Computed values

r2SCAN+rVV10 run on NbOCl3 (space group P42/mnm, tetragonal) finished: density of states effective mass for electrons = 2.7 m_0, conduction band effective density of states Nc at 300 K = 1.1e+20 per cm³, ΔE to next CB = 0.00 eV, valence-band hole effective mass = 3.2 m_0, hole DOS mass mdh = 8.0 m_0, Nv at 300 K = 5.7e+20 per cm³
r2SCAN meta-GGA run on Ba2Pt3CuZn4 (space group P-4m2) finished: zinc 3d occupation number per atom = 10, EF-referenced center of mass of the occupied Zn 3d partial DOS = -7.31 eV
r2SCAN meta-GGA run on La2Ni4AlGe3 (space group P-4m2) finished: interband imaginary permittivity ε″ at 0.5 eV = 83, interband imaginary permittivity ε″ at 0.75 eV = 37, interband imaginary permittivity ε″ at 1 eV = 23, interband imaginary permittivity ε″ at 1.25 eV = 16, interband imaginary permittivity ε″ at 1.5 eV = 15, interband imaginary permittivity ε″ at 2 eV = 14
r2SCAN meta-GGA run on Nb6Mo5Ir (space group Immm) finished: color coordinate L* = 82, a* = 2, b* (CIELAB color) = 5, C* = 5
r2SCAN+rVV10 run on SrCuBi (space group P63/mmc, hexagonal) finished: ⟨V_Bader⟩(Sr) = 20.2 Å3, ⟨V_Bader⟩(Cu) = 21.1 Å3, ⟨V_Bader⟩(Bi) = 40.0 Å3
r2SCAN+U run on LaMoO4 (space group I41/a, tetragonal) (remark: elastically unstable) finished: C11 = 195 GPa, C12 = 130 GPa, C13 = 70.7 GPa, C33 = 157 GPa, C44 = 34.7 GPa, C66 = 16.4 GPa
r2SCAN meta-GGA run on MgRhCu4 (space group F-43m) finished: N_4d(EF) of Rh in states/(eV·Rh atom) = 0.95, N_3d(EF) of Cu in states/(eV·Cu atom) = 0.12
r2SCAN meta-GGA run on La2Ir4InSn3 (space group P-4m2, tetragonal) finished: bulk modulus B0 = 134 GPa
r2SCAN+rVV10 run on Tl4Ta2S11 (space group P-1) finished: ⟨V_Bader⟩(Tl) = 29.2 Å3, ⟨V_Bader⟩(Ta) = 11.9 Å3, ⟨V_Bader⟩(S) = 26.5 Å3
r2SCAN meta-GGA run on GaRuO4 (space group P21/c, monoclinic) finished: electron effective mass = 2.50 m_0
r2SCAN meta-GGA run on K2SnO3 (space group Pnma, orthorhombic), 119Sn nuclear gamma resonance (NGR) spectrum finished: tin isomer shift referenced to SnO2 or CaSnO3 = 0.48 mm/s, quadrupole splitting (QS) at the Sn site = 0.70 mm/s, main component Vzz of the EFG tensor at Sn = -8.08 ×10²¹ V/m², tin electric field gradient (EFG) asymmetry parameter = 0.49
r2SCAN+U+rVV10 run on KNiBr3 (space group P63/mmc, hexagonal) finished: average volume per atom = 27.6 Å³ per atom
r2SCAN+rVV10 run on Cs2ThSe3 (space group C2/m, monoclinic) finished: computed direct band gap with SOC = 2.90 eV
r2SCAN meta-GGA run on Ru2ZrAl (space group P4/mmm) finished: interband imaginary permittivity ε″ at 3 eV = 16, interband imaginary permittivity ε″ at 5 eV = 14
r2SCAN meta-GGA run on Li3Sc2USe6 (space group C2/m, monoclinic) finished: scandium 3d occupation number per atom = 1.6, uranium 6d occupation number per atom = 2.1, uranium 5f occupation number per atom = 3.2, U 5f-band center vs. VBM (occupied states) = -0.31 eV, selenium 4p occupation number per atom = 4.8, Se 4p-band center vs. VBM (occupied states) = -3.49 eV
r2SCAN meta-GGA run on Ca2AgSi (space group P21/m, monoclinic) finished: silver 4d occupation number per atom = 9.9, EF-referenced center of mass of the occupied Ag 4d partial DOS = -5.16 eV, silicon 3p occupation number per atom = 4.1, EF-referenced center of mass of the occupied Si 3p partial DOS = -1.66 eV